Computed values

Crystal & Symmetry & Case & Theory & Remark & min. optical phonon freq. at Γ (imag. as negative) [cm⁻¹] \\
\hline
NiPbS2 & P-3m1 & - & MACE-MPA-0 (machine-learned potential) & doubtful: it relaxed to a cell whose proportions differ from the given one's by over 8% & 30.46 \\
HfNbC$_2$ & P4/mmm, No. 123 & +1.6% biaxial strain in the (100) plane & DFT-PBE & - & 176.1 \\
CdHgSeTe & P3m1 & - & revPBE+D3(BJ) & - & 11.65 \\
rocksalt ScN & Fm$\bar{3}$m, No. 225 & +2% biaxial strain in the (111) plane & PET-MAD-S 1.6 (machine-learned potential) & - & 329.6 \\
MgHgNF & P3m1, No. 156 & - & DFT-PBEsol & - & -50.23 \\
GeNiSi & F$\bar{4}$3m, No. 216 & - & PET-OMat-S (machine-learned potential) & - & 216.4 \\
cubic SrZrO$_3$ & - & - & DFT-PBEsol & - & -79.12 \\
NaLiAu2Se2 & P4mm & - & WC & - & -68.61 \\